Simulation summary

TM gives Al2SnSe (I-42d) a V/N of 26.3 A^3/atom. DFT-PBEsol gives SrRhCl6 (strontium rhodium chloride) (R-3m, #166) (remark: doubtful) a V/N of 26.5 A^3/atom. DFT-PBEsol predicts that Ba3NiO4 (barium nickel oxide) (R-3c, #167) (+2.4% axial strain in the [11-20] direction) has a V/N of 18.0 A^3/atom. HISS predicts that the Nb-W-Mo compound NbW2Mo9 (Immm, #71) (biaxial ε∥ = -0.75%, (010) plane) has a V/N of 15.4 A^3/atom. MACE-MPA-0 (machine-learned potential) gives TiHfTaGe6 (P2) (at 1.5 GPa) a V/N of 16.4 A^3/atom. DFT-PBEsol predicts that Nb2B (R3m) has a V/N of 13.9 A^3/atom. optPBE-vdW predicts that Pb2STe (I-42d, #122) has a V/N of 42.6 A^3/atom. DFT-PBEsol gives Sc2Mn2Al (Immm) a V/N of 16.0 A^3/atom. DFT (r2SCAN) gives InSbO3 (R3m) a V/N of 15.8 A^3/atom. DFT-PBEsol predicts that the La-Ti compound LaTi3 (Cmmm, #65) has a V/N of 19.3 A^3/atom. HSE03 predicts that the Ag-Zn-Ga compound Ag4Zn2Ga (Cmmm, #65) has a V/N of 17.7 A^3/atom. TM gives ScAg2Ga (P4/mmm) a V/N of 18.0 A^3/atom.